Relaxed structures from a DFT study of interstitial H near the interface of HfO2 on GaAs(110)

They can include metastable forms and reference structures, such as a clean host or a free molecule. Learned potentials proposed many of the starting structures, and made any amorphous part.

A periodic cell (As48Ga48H5Hf39O78, charge +1), relaxed in r2SCAN:
218
Lattice="11.3358 0 0 0 12.0234 0 -0.0142 0.5917 27.5038" pbc="T T T"
As 7.054 0.111 0.034
As 1.247 0.121 0.309
As 6.961 4.354 0.271
Ga 2.835 2.059 0.44
Ga 8.191 2.216 0.419
As 1.322 4.05 0.435
Ga 8.703 10.371 0.519
Ga 8.526 6.178 0.649
Ga 2.663 10.169 0.582
As 1.298 8.093 0.722
As 7.342 8.32 0.661
Ga 2.63 6.037 0.806
Ga 5.832 0.175 2.243
As 9.864 2.174 2.307
Ga 0.049 0.204 2.431
As 4.302 2.122 2.419
Ga 5.677 4.169 2.421
As 4.306 10.235 2.387
Ga -0.002 4.118 2.478
As 4.334 6.202 2.499
Ga 5.705 8.24 2.518
As 9.962 6.152 2.581
As 9.97 10.248 2.581
Ga 11.273 8.205 2.715
As 7.082 0.168 4.377
Ga 8.509 2.157 4.383
As 1.476 4.157 4.429
As 7.084 4.153 4.435
Ga 2.877 10.236 4.43
As 1.449 0.212 4.451
Ga 2.929 2.165 4.459
Ga 2.876 6.184 4.502
Ga 8.477 6.161 4.526
As 7.106 8.199 4.511
Ga 8.502 10.221 4.532
As 1.483 8.204 4.568
Ga 5.689 0.175 6.4
As 9.94 2.184 6.383
Ga 0.034 4.182 6.419
Ga 0.027 0.188 6.475
As 4.279 2.171 6.489
Ga 5.684 4.174 6.465
As 4.286 6.187 6.503
As 9.941 6.183 6.481
Ga 0.023 8.193 6.544
Ga 5.678 8.207 6.499
As 4.26 10.209 6.451
As 9.953 10.2 6.505
Ga 8.515 2.186 8.39
As 1.462 4.192 8.402
As 7.121 12.187 8.384
As 1.414 0.183 8.506
Ga 2.846 2.169 8.487
As 7.094 4.183 8.464
Ga 2.869 6.195 8.516
Ga 8.511 6.191 8.479
As 1.45 8.186 8.525
As 7.1 8.206 8.491
Ga 2.836 10.214 8.466
Ga 8.547 10.19 8.519
As 9.977 2.208 10.361
Ga 0.063 4.205 10.385
Ga 5.675 12.195 10.356
As 4.242 2.159 10.496
Ga 5.629 4.182 10.453
As 4.264 6.212 10.54
As 9.932 6.178 10.469
Ga 0.052 8.147 10.543
Ga 5.649 8.239 10.474
As 4.204 10.221 10.482
As 9.997 10.164 10.524
Ga 0.021 12.212 10.556
As 7.274 12.19 12.221
Ga 8.49 2.282 12.272
As 1.521 4.175 12.348
As 7.029 4.2 12.448
Ga 8.383 6.221 12.373
As 7.023 8.236 12.476
Ga 8.565 10.128 12.508
Ga 2.739 10.213 12.503
Ga 2.908 2.138 12.594
As 1.457 8.119 12.577
As 1.37 12.236 12.646
Ga 2.968 6.149 12.666
Ga 5.662 12.11 13.937
As 10.014 2.335 14.221
Ga 11.318 4.495 14.162
As 9.672 6.245 14.419
Ga 11.176 8.202 14.416
As 4.148 10.236 14.425
Ga 5.688 4.173 14.527
Ga 5.647 8.26 14.53
As 4.337 2.075 14.58
Ga 11.129 12.225 14.623
As 9.792 10.197 14.687
As 4.297 6.194 14.773
H 8.965 2.377 15.314
O 1.149 5.043 15.449
O 6.486 11.691 15.596
H 6.59 8.492 15.753
O 7.024 4.144 15.957
O 0.408 8.03 16.319
O 0.084 0.731 16.518
Hf 4.368 11.948 16.615
Hf 8.333 5.627 16.736
Hf 1.568 6.273 16.818
O 8.669 7.904 17.215
O 9.068 3.835 17.313
Hf 10.242 9.08 17.322
O 6.536 6.32 17.437
Hf 7.228 11.624 17.38
O 3.085 1.208 17.477
O 5.859 1.21 17.467
O 2.73 10.771 17.487
Hf 10.395 2.343 17.621
Hf 6.926 2.881 17.606
O 3.241 7.516 17.634
O 8.54 1.321 17.695
O 2.892 4.941 17.712
O 5.375 10.53 17.784
O 8.974 10.665 17.808
O 5.097 3.799 17.865
Hf 4.638 5.971 17.998
O 0.248 5.57 18.063
Hf 1.302 12.215 18.061
O 1.087 2.49 18.204
Hf 3.204 3.047 18.372
Hf 3.707 9.32 18.479
O 0.053 10.459 18.686
O 8.722 5.968 18.755
Hf 7.429 7.591 18.926
O 10.818 0.972 19.135
O 10.634 7.973 19.063
O 5.283 7.779 19.243
O 7.257 11.811 19.493
O 7.157 3.243 19.645
Hf 10.556 5.969 19.648
Hf 9.338 11.715 19.575
O 10.436 3.502 19.676
O 2.154 9.095 19.87
O 7.7 9.293 19.893
O 1.924 0.687 20
O 4.334 2.148 20.038
O 4.905 5.256 19.98
O 2.258 3.767 20.058
O 4.207 10.387 20.229
Hf 0.724 2.431 20.434
Hf 0.164 9.197 20.373
Hf 6.287 10.501 20.643
O 7.255 6.844 20.832
O 8.929 1.28 20.948
Hf 8.788 3.424 20.888
Hf 5.513 3.478 20.924
O 0.676 6.414 21.057
O 10.127 10.648 21.099
Hf 3.489 0.6 21.245
O 9.414 5.313 21.244
Hf 5.262 6.816 21.262
O 3.292 7.086 21.467
Hf 2.267 5.184 21.561
O 5.424 12.118 21.626
O 10.054 8.073 21.689
Hf 3.133 9.183 21.745
O 5.299 8.839 21.892
O 0.157 1.299 22.107
O 0.889 3.716 22.119
O 7.206 4.359 22.083
O 4.109 4.296 22.246
O 1.145 8.957 22.242
O 7.539 10.875 22.352
O 2.887 1.884 22.589
Hf 8.178 6.289 22.572
O 3.059 11.075 22.588
O 5.923 2.335 22.689
Hf 9.202 9.6 22.747
Hf 9.648 0.907 22.821
O 9.314 3.003 22.824
Hf 0.225 7.291 23.059
O 5.902 6.499 23.189
O 7.751 8.282 23.348
O 1.776 5.903 23.39
Hf 6.252 12.267 23.414
O 9.993 6.114 23.627
Hf 0.931 2.443 23.745
O 10.036 11.183 23.805
Hf 7.524 3.197 23.875
Hf 5.805 8.661 23.927
O 3.542 8.814 23.949
O 7.902 1.167 24.022
Hf 4.207 3.056 23.957
O 10.272 8.641 24.19
O 5.534 10.61 24.323
O 4.583 0.975 24.492
O 7.838 5.269 24.49
Hf 3.389 11.42 24.571
O 10.66 1.511 24.661
O 1.688 12.486 24.657
O 2.407 3.248 24.829
O 4.011 5.056 24.801
O 0.152 4.254 24.906
O 5.925 3.534 25.003
Hf 5.825 5.682 25.196
O 0.894 7.305 25.171
Hf 2.035 5.283 25.299
O 0.975 9.915 25.336
Hf 9.813 5.166 25.353
Hf 11.291 11.686 25.404
H 9.623 2.542 25.472
O 5.703 7.615 25.573
O 8.951 3.245 25.7
Hf 2.567 8.559 25.679
Hf 10.747 8.608 26.095
O 3.426 10.34 26.317
O 3.12 6.785 26.428
O 9.747 6.824 26.564
O 10.016 10.457 26.612
H 3.868 2.633 26.78
H 6.434 8.895 26.965

A periodic cell (As48Ga48H5Hf39O78, charge +1), relaxed in r2SCAN:
218
Lattice="11.3358 0 0 0 12.0234 0 -0.0142 0.5917 27.5038" pbc="T T T"
As 7.05 0.152 0.006
Ga 8.202 2.306 0.136
As 1.285 0.142 0.287
As 6.922 4.443 0.281
Ga 2.91 2.057 0.431
As 1.464 4.062 0.51
Ga 8.699 10.434 0.512
Ga 2.683 10.181 0.595
Ga 8.456 6.277 0.746
As 1.326 8.093 0.742
As 7.302 8.409 0.694
Ga 2.711 6.067 0.841
Ga 5.885 0.206 2.229
As 9.836 2.212 2.191
Ga 0.044 0.265 2.394
As 4.355 2.139 2.409
Ga 5.689 4.213 2.437
As 4.313 10.291 2.404
Ga 0.005 4.111 2.461
As 4.371 6.257 2.549
As 9.977 6.168 2.598
Ga 5.708 8.307 2.562
As 9.988 10.285 2.562
Ga 11.273 8.23 2.722
Ga 8.543 2.186 4.317
As 7.114 0.194 4.369
As 1.444 0.251 4.426
Ga 2.936 2.193 4.435
As 1.479 4.184 4.421
As 7.108 4.175 4.435
Ga 2.874 10.278 4.43
Ga 2.872 6.215 4.513
Ga 8.496 6.184 4.542
As 7.135 8.232 4.527
Ga 8.533 10.251 4.529
As 1.486 8.239 4.572
Ga 5.706 0.198 6.384
As 9.945 2.208 6.352
Ga 0.046 4.198 6.415
As 4.27 10.235 6.443
Ga 0.037 0.22 6.46
As 4.289 2.191 6.468
Ga 5.696 4.192 6.456
As 4.297 6.207 6.503
As 9.957 6.202 6.493
Ga 5.689 8.231 6.499
As 9.973 10.226 6.506
Ga 0.034 8.215 6.55
As 7.129 0.18 8.375
Ga 8.524 2.203 8.366
As 1.475 4.205 8.395
As 1.426 0.2 8.491
Ga 2.86 2.183 8.473
As 7.101 4.198 8.46
Ga 2.881 6.208 8.516
Ga 8.519 6.205 8.481
As 1.465 8.201 8.526
As 7.108 8.222 8.491
Ga 2.848 10.232 8.458
Ga 8.555 10.207 8.512
As 9.985 2.217 10.343
Ga 5.685 12.204 10.349
Ga 0.072 4.212 10.374
Ga 5.637 4.19 10.45
As 4.25 2.167 10.487
As 4.271 6.22 10.541
As 9.941 6.185 10.468
Ga 0.061 8.155 10.539
Ga 5.656 8.246 10.47
As 4.213 10.23 10.476
As 10.005 10.172 10.517
Ga 0.029 12.22 10.538
As 7.286 12.194 12.215
Ga 8.499 2.288 12.257
As 1.527 4.177 12.337
As 7.036 4.202 12.445
Ga 8.389 6.222 12.369
As 7.03 8.236 12.47
Ga 8.571 10.127 12.499
Ga 2.745 10.212 12.493
Ga 2.912 2.14 12.584
As 1.459 8.12 12.579
As 1.376 12.235 12.627
Ga 2.974 6.151 12.668
Ga 5.671 12.113 13.928
Ga 11.323 4.499 14.149
As 10.026 2.332 14.212
As 9.668 6.238 14.423
Ga 11.17 8.197 14.415
As 4.16 10.234 14.409
Ga 5.69 4.166 14.523
Ga 5.657 8.255 14.524
As 4.341 2.071 14.57
Ga 11.126 12.206 14.588
As 9.781 10.188 14.686
As 4.307 6.191 14.772
H 8.964 2.371 15.296
O 1.168 5.058 15.418
O 6.483 11.694 15.596
H 6.599 8.489 15.749
O 7.012 4.128 15.965
O 0.403 8.026 16.321
O 0.075 0.693 16.481
Hf 4.373 11.932 16.603
Hf 8.321 5.607 16.735
Hf 1.56 6.265 16.811
O 8.66 7.889 17.226
O 9.064 3.822 17.303
Hf 10.241 9.06 17.334
O 3.069 1.189 17.445
O 6.519 6.303 17.447
Hf 7.24 11.613 17.374
O 5.842 1.189 17.485
O 2.73 10.743 17.468
O 8.508 1.316 17.643
Hf 10.369 2.304 17.557
Hf 6.906 2.865 17.621
O 3.234 7.505 17.628
O 2.876 4.927 17.704
O 5.076 3.791 17.849
O 5.375 10.502 17.769
O 8.991 10.662 17.822
O 0.225 5.545 18.03
Hf 4.62 5.945 18.007
Hf 1.291 12.177 18.022
O 1.056 2.477 18.157
Hf 3.198 3.025 18.356
Hf 3.713 9.305 18.466
O 0.077 10.406 18.688
O 8.703 5.942 18.76
Hf 7.419 7.567 18.923
O 10.788 0.938 19.08
O 10.626 7.926 19.068
O 5.255 7.766 19.251
O 7.269 11.791 19.487
Hf 10.546 5.905 19.633
Hf 9.337 11.681 19.612
O 7.123 3.215 19.668
O 10.397 3.486 19.668
O 1.936 0.676 19.93
O 2.175 9.065 19.885
O 7.694 9.273 19.884
O 4.337 2.131 20.023
O 2.237 3.749 20.025
O 4.88 5.217 20.009
O 4.199 10.456 20.206
Hf 0.69 2.399 20.341
Hf 0.167 9.132 20.375
Hf 6.303 10.483 20.652
O 7.229 6.827 20.831
Hf 8.756 3.397 20.914
O 8.929 1.254 20.974
Hf 5.491 3.442 20.993
Hf 3.56 0.467 21.105
O 0.654 6.348 21.059
O 10.133 10.563 21.088
O 9.409 5.284 21.254
Hf 5.227 6.805 21.251
O 3.263 7.035 21.537
Hf 2.235 5.107 21.591
O 5.495 12.149 21.599
O 10.024 8.009 21.722
Hf 3.105 9.146 21.758
O 0.152 1.159 21.949
O 5.267 8.844 21.864
O 0.93 3.562 22.098
O 7.193 4.355 22.119
O 4.058 4.214 22.291
O 1.129 8.888 22.256
O 7.553 10.851 22.346
Hf 8.172 6.273 22.547
O 3.092 11.037 22.542
O 3.02 1.72 22.565
O 5.926 2.334 22.768
O 9.285 2.995 22.841
Hf 9.212 9.588 22.763
Hf 9.672 0.941 22.868
Hf 0.172 7.227 23.086
O 5.794 6.533 23.192
O 7.75 8.264 23.334
O 1.647 5.787 23.414
Hf 6.284 12.295 23.41
Hf 1.203 2.058 23.514
O 9.949 6.053 23.706
O 10.033 11.181 23.82
Hf 5.824 8.637 23.898
Hf 4.208 3.016 24.037
Hf 7.572 3.201 24.004
O 3.535 8.882 23.984
O 7.927 1.158 24.074
O 10.266 8.614 24.214
O 5.583 10.601 24.288
O 4.621 0.933 24.538
O 10.856 1.493 24.547
O 7.702 5.388 24.47
Hf 3.516 11.294 24.545
O 1.781 12.326 24.618
O 2.26 3.266 24.711
O 3.946 5.013 24.822
O 5.902 3.567 25.043
Hf 5.736 5.717 25.225
O 0.913 7.287 25.196
O -0.01 4.401 25.297
Hf 2.012 5.307 25.348
O 0.965 9.893 25.365
Hf -0.011 11.687 25.407
Hf 9.505 5.298 25.495
O 5.708 7.66 25.576
H 11.307 3.531 25.72
Hf 2.561 8.554 25.717
O 8.771 3.422 25.785
Hf 10.752 8.647 26.123
O 3.45 10.319 26.34
O 3.172 6.783 26.429
O 9.654 6.952 26.647
O 10.027 10.487 26.618
H 3.854 2.659 26.679
H 6.397 8.92 26.997

A periodic cell (As48Ga48H5Hf39O78, charge -1), relaxed in r2SCAN:
218
Lattice="11.3358 0 0 0 12.0234 0 -0.0142 0.5917 27.5038" pbc="T T T"
Ga 3.208 1.809 0.134
As 1.217 0.249 0.246
Ga 8.227 2.303 0.159
As 0.671 4.309 0.228
As 6.889 4.39 0.304
Ga 2.597 10.257 0.53
Ga 8.682 10.408 0.475
Ga 8.431 6.249 0.591
Ga 2.304 6.048 0.746
As 1.218 8.221 0.702
As 7.249 8.39 0.656
Ga 5.823 0.213 2.19
As 9.755 2.218 2.25
As 4.268 2.139 2.35
As 4.24 10.296 2.348
Ga 11.33 0.305 2.364
Ga 5.583 4.211 2.38
As 4.135 6.184 2.403
Ga 5.549 8.242 2.446
Ga 11.165 4.189 2.457
As 9.941 10.31 2.55
As 9.822 6.235 2.585
Ga 11.199 8.239 2.695
Ga 8.431 2.197 4.318
As 1.383 0.249 4.407
As 7.023 0.197 4.356
Ga 2.861 2.196 4.372
As 1.398 4.192 4.36
As 7 4.203 4.406
Ga 2.817 10.278 4.384
Ga 2.801 6.214 4.462
Ga 8.367 6.231 4.512
As 1.421 8.242 4.547
As 6.983 8.246 4.459
Ga 8.437 10.25 4.472
As 9.87 2.218 6.335
Ga 5.629 0.209 6.366
Ga 11.3 0.222 6.428
As 4.213 2.208 6.428
Ga 5.629 4.206 6.435
Ga 11.31 4.209 6.365
As 9.877 6.218 6.45
As 4.189 10.249 6.427
As 4.227 6.22 6.466
Ga 11.306 8.224 6.519
Ga 5.609 8.251 6.468
As 9.89 10.225 6.466
As 7.069 0.193 8.357
Ga 2.801 2.197 8.442
Ga 8.473 2.214 8.354
As 1.409 4.22 8.362
As 7.047 4.21 8.442
Ga 2.785 10.246 8.444
As 1.358 0.214 8.474
Ga 2.825 6.221 8.48
Ga 8.472 6.216 8.456
As 1.402 8.212 8.507
As 7.053 8.234 8.458
Ga 8.502 10.219 8.488
As 9.94 2.23 10.332
Ga 5.642 12.217 10.34
Ga 0.032 4.224 10.362
Ga 5.6 4.202 10.44
Ga 5.619 8.261 10.45
As 4.203 2.181 10.465
As 4.231 6.233 10.506
As 9.898 6.199 10.452
Ga 0.021 8.17 10.531
As 4.166 10.244 10.463
As 9.961 10.187 10.502
Ga 11.326 12.236 10.539
As 7.251 12.204 12.206
Ga 8.471 2.297 12.255
As 1.497 4.192 12.329
As 7.004 4.215 12.44
Ga 8.363 6.234 12.366
As 7.001 8.252 12.454
Ga 8.553 10.143 12.505
Ga 2.717 10.235 12.498
Ga 2.894 2.155 12.582
Ga 2.953 6.164 12.637
As 1.435 8.137 12.567
As 1.342 12.257 12.638
Ga 5.66 12.123 13.943
As 9.993 2.344 14.202
Ga 11.305 4.501 14.159
As 9.658 6.253 14.413
Ga 11.172 8.201 14.429
As 4.141 10.249 14.412
Ga 5.689 4.181 14.544
Ga 5.625 8.259 14.51
As 4.328 2.086 14.574
Ga 11.114 12.24 14.642
As 4.269 6.199 14.744
As 9.783 10.2 14.69
H 8.941 2.416 15.285
O 1.13 5.033 15.458
O 6.494 11.689 15.592
H 6.584 8.472 15.724
O 7.039 4.145 15.959
O 0.42 8.014 16.317
O 0.106 0.738 16.516
Hf 4.393 11.931 16.633
Hf 8.356 5.634 16.762
Hf 1.593 6.246 16.836
O 8.692 7.886 17.242
O 9.096 3.831 17.307
Hf 10.274 9.062 17.357
Hf 7.268 11.625 17.378
O 3.109 1.195 17.481
O 5.885 1.206 17.466
O 6.561 6.309 17.453
O 2.764 10.753 17.496
Hf 6.955 2.878 17.62
O 8.557 1.321 17.68
Hf 10.421 2.344 17.669
O 2.928 4.919 17.706
O 3.27 7.489 17.65
O 5.403 10.516 17.772
O 9.012 10.664 17.814
O 5.125 3.787 17.863
Hf 4.675 5.947 18.044
O 0.283 5.551 18.09
Hf 1.321 12.191 18.067
O 1.112 2.475 18.217
Hf 3.235 3.028 18.403
Hf 3.742 9.294 18.494
O 0.107 10.414 18.678
O 8.754 5.946 18.777
Hf 7.457 7.566 18.98
O 10.837 0.931 19.136
O 10.669 7.94 19.072
O 5.322 7.774 19.257
O 7.273 11.782 19.48
Hf 9.35 11.691 19.615
O 7.21 3.229 19.655
O 10.455 3.464 19.688
Hf 10.588 5.943 19.687
O 2.192 9.062 19.876
O 7.762 9.281 19.906
O 1.967 0.67 19.983
O 4.388 2.137 20.031
O 5.001 5.241 19.978
O 2.297 3.762 20.076
O 4.245 10.355 20.229
Hf 0.206 9.147 20.401
Hf 0.766 2.413 20.456
Hf 6.316 10.467 20.66
O 7.298 6.828 20.875
O 8.953 1.248 20.969
Hf 5.584 3.441 20.955
Hf 8.817 3.402 20.955
O 0.719 6.379 21.084
O 10.176 10.598 21.089
Hf 3.533 0.575 21.237
O 9.466 5.284 21.277
Hf 5.303 6.769 21.312
O 3.33 7.052 21.482
Hf 2.285 5.16 21.639
O 5.467 12.093 21.609
O 10.084 8.015 21.694
Hf 3.162 9.148 21.761
O 5.33 8.812 21.904
O 0.191 1.267 22.081
O 0.907 3.686 22.125
O 7.27 4.344 22.144
O 4.175 4.299 22.221
O 1.182 8.902 22.248
O 7.576 10.858 22.332
O 2.921 1.883 22.531
Hf 8.236 6.253 22.648
O 3.088 11.052 22.568
O 5.983 2.312 22.677
Hf 9.225 9.562 22.735
Hf 9.692 0.879 22.863
O 9.36 2.971 22.859
Hf 0.243 7.226 23.124
O 5.92 6.496 23.217
O 7.773 8.268 23.373
Hf 6.3 12.268 23.408
O 1.82 5.847 23.479
O 10.049 6.034 23.704
Hf 0.981 2.392 23.755
O 10.049 11.135 23.794
Hf 4.296 3.032 23.913
Hf 5.828 8.632 23.951
O 3.556 8.821 23.963
O 7.946 1.139 24.068
Hf 7.686 3.202 24.067
O 10.295 8.62 24.159
O 5.585 10.592 24.317
O 4.613 0.935 24.415
O 7.846 5.32 24.537
O 10.734 1.437 24.602
Hf 3.432 11.364 24.567
O 1.75 12.442 24.649
O 2.521 3.102 24.84
O 4.066 5.011 24.762
O 0.258 4.137 24.869
O 5.966 3.48 25.025
Hf 5.859 5.657 25.232
O 0.863 7.324 25.196
O 0.994 9.906 25.316
Hf 2.115 5.085 25.422
Hf -0.011 11.669 25.398
Hf 9.965 5.089 25.522
O 5.669 7.593 25.592
Hf 2.546 8.506 25.677
O 8.896 3.399 25.842
Hf 10.703 8.6 26.082
O 3.417 10.305 26.328
O 3.071 6.726 26.465
O 9.565 6.955 26.512
O 9.989 10.468 26.587
H 4.194 1.474 26.864
H 6.366 9.014 26.942
H 3.247 3.896 27.052
As 7.04 0.743 27.496

A periodic cell (As48Ga48H5Hf39O78, charge -1), relaxed in r2SCAN:
218
Lattice="11.3358 0 0 0 12.0234 0 -0.0142 0.5917 27.5038" pbc="T T T"
As 7.227 0.287 0.013
Ga 8.503 2.502 0.114
As 1.261 0.115 0.316
As 6.88 4.401 0.275
Ga 2.875 2.042 0.45
As 1.407 4.045 0.476
Ga 8.718 10.431 0.492
Ga 8.483 6.197 0.596
Ga 2.674 10.161 0.581
As 1.314 8.08 0.723
As 7.352 8.38 0.658
Ga 2.68 6.038 0.818
Ga 5.946 0.231 2.171
As 9.875 2.159 2.34
Ga 0.059 0.222 2.443
As 4.344 2.118 2.428
Ga 5.684 4.182 2.409
As 4.359 10.286 2.362
Ga 0.013 4.074 2.476
As 9.961 6.125 2.533
As 4.37 6.237 2.524
Ga 5.733 8.277 2.51
As 9.996 10.245 2.566
Ga 11.268 8.182 2.698
As 7.115 0.174 4.373
Ga 2.954 2.169 4.449
Ga 8.56 2.154 4.387
As 7.112 4.146 4.427
As 1.509 4.172 4.423
Ga 2.917 10.248 4.399
As 1.481 0.211 4.455
Ga 2.899 6.201 4.498
Ga 8.506 6.154 4.49
As 1.501 8.217 4.55
As 7.142 8.205 4.505
Ga 8.536 10.229 4.513
Ga 5.718 0.171 6.381
As 9.969 2.188 6.404
Ga 0.068 4.183 6.406
Ga 5.716 4.173 6.445
As 4.287 10.203 6.44
Ga 0.057 0.191 6.47
As 4.307 2.17 6.484
As 4.315 6.189 6.503
As 9.968 6.184 6.461
Ga 0.052 8.197 6.527
Ga 5.713 8.206 6.484
As 9.98 10.203 6.501
Ga 8.544 2.183 8.395
As 1.488 4.191 8.398
As 7.142 12.185 8.381
Ga 2.875 2.167 8.477
As 7.118 4.181 8.458
Ga 2.898 6.193 8.509
Ga 8.541 6.186 8.459
As 1.473 8.182 8.52
As 7.128 8.203 8.484
Ga 2.865 10.208 8.452
Ga 8.574 10.19 8.508
As 1.442 12.203 8.507
As 10.001 2.2 10.369
Ga 0.087 4.198 10.377
Ga 5.654 4.177 10.444
Ga 5.699 12.188 10.353
As 4.264 2.154 10.492
As 4.285 6.207 10.539
As 9.953 6.17 10.459
Ga 0.075 8.14 10.537
Ga 5.675 8.231 10.463
As 4.226 10.213 10.477
As 10.019 10.159 10.52
Ga 0.048 12.204 10.554
As 7.291 12.183 12.227
Ga 8.513 2.274 12.277
As 1.542 4.168 12.341
As 7.048 4.19 12.442
Ga 8.405 6.21 12.365
As 7.046 8.228 12.466
Ga 8.588 10.122 12.505
Ga 2.755 10.199 12.498
Ga 2.926 2.127 12.587
As 1.468 8.107 12.581
As 1.386 12.223 12.65
Ga 2.99 6.142 12.667
Ga 5.673 12.099 13.943
As 10.039 2.331 14.22
Ga 0.003 4.495 14.155
As 9.679 6.229 14.419
Ga 11.181 8.189 14.424
As 4.165 10.219 14.416
Ga 5.702 4.159 14.521
Ga 5.667 8.243 14.518
As 4.347 2.064 14.573
Ga 11.135 12.213 14.632
As 9.799 10.183 14.683
As 4.319 6.181 14.763
H 8.998 2.383 15.32
O 1.187 5.072 15.413
O 6.485 11.675 15.597
H 6.614 8.48 15.736
O 7.022 4.122 15.946
O 0.393 8.023 16.325
O 0.07 0.704 16.514
Hf 4.352 11.924 16.628
Hf 8.322 5.617 16.746
Hf 1.539 6.257 16.842
O 8.651 7.87 17.217
O 9.051 3.817 17.311
Hf 10.222 9.055 17.346
O 6.516 6.29 17.424
Hf 7.222 11.612 17.388
O 3.057 1.185 17.466
O 5.829 1.189 17.469
O 2.711 10.744 17.479
Hf 10.37 2.325 17.644
Hf 6.898 2.863 17.604
O 3.21 7.486 17.622
O 8.504 1.312 17.664
O 2.858 4.924 17.724
O 5.061 3.778 17.824
O 5.352 10.51 17.779
O 8.969 10.657 17.798
O 0.181 5.524 18.022
Hf 4.618 5.942 17.999
Hf 1.275 12.179 18.065
O 1.059 2.463 18.199
Hf 3.177 3.02 18.382
Hf 3.681 9.285 18.482
O 0.041 10.409 18.691
O 8.685 5.933 18.761
Hf 7.393 7.556 18.945
O 10.787 0.927 19.125
O 10.603 7.924 19.061
O 5.259 7.76 19.218
O 7.237 11.782 19.486
O 7.125 3.206 19.634
Hf 10.524 5.915 19.647
Hf 9.312 11.674 19.608
O 10.402 3.462 19.666
O 2.126 9.052 19.858
O 7.688 9.278 19.853
O 1.905 0.667 19.986
O 4.306 2.14 20.018
O 4.916 5.233 19.955
O 2.222 3.751 20.056
O 4.176 10.343 20.216
Hf 0.696 2.406 20.448
Hf 0.142 9.127 20.393
Hf 6.254 10.455 20.634
O 7.229 6.835 20.846
O 8.914 1.239 20.947
Hf 8.75 3.394 20.906
Hf 5.498 3.451 20.944
O 0.644 6.397 21.03
O 10.112 10.587 21.098
Hf 3.461 0.592 21.244
O 9.395 5.278 21.239
Hf 5.238 6.769 21.284
O 3.264 7.055 21.442
Hf 2.222 5.168 21.567
O 5.396 12.088 21.578
O 10.01 8.026 21.701
Hf 3.1 9.148 21.746
O 5.273 8.808 21.872
O 0.137 1.276 22.087
O 0.84 3.7 22.112
O 7.177 4.342 22.076
O 4.083 4.307 22.219
O 1.119 8.902 22.237
O 7.49 10.817 22.325
O 2.845 1.887 22.556
Hf 8.179 6.259 22.612
O 3.027 11.057 22.565
O 5.851 2.305 22.665
O 9.281 2.974 22.808
Hf 9.169 9.568 22.754
Hf 9.63 0.889 22.854
Hf 0.151 7.224 23.099
O 5.826 6.506 23.197
O 1.729 5.871 23.39
O 7.727 8.254 23.361
Hf 6.202 12.254 23.381
O 9.964 6.051 23.664
Hf 0.891 2.427 23.76
O 9.993 11.141 23.805
Hf 4.175 3.053 23.939
Hf 7.528 3.178 23.945
Hf 5.781 8.638 23.92
O 3.513 8.801 23.932
O 7.854 1.117 23.972
O 10.256 8.618 24.191
O 5.498 10.595 24.297
O 4.539 0.951 24.464
O 7.747 5.326 24.478
O 10.668 1.439 24.609
Hf 3.359 11.383 24.562
O 1.687 12.472 24.66
O 2.387 3.21 24.838
O 3.959 5.044 24.777
O 0.137 4.201 24.932
O 5.863 3.528 24.982
Hf 5.778 5.675 25.217
O 0.881 7.285 25.184
Hf 1.993 5.244 25.313
O 0.982 9.9 25.312
Hf 11.279 11.662 25.395
Hf 9.734 4.975 25.479
O 8.713 3.255 25.582
O 5.666 7.625 25.575
Hf 2.553 8.536 25.673
Hf 10.723 8.558 26.098
O 3.425 10.314 26.316
O 3.114 6.767 26.426
O 9.666 6.852 26.537
O 10.027 10.43 26.614
H 3.899 2.594 26.787
H 6.417 8.958 26.981
H 9.833 4.287 27.365
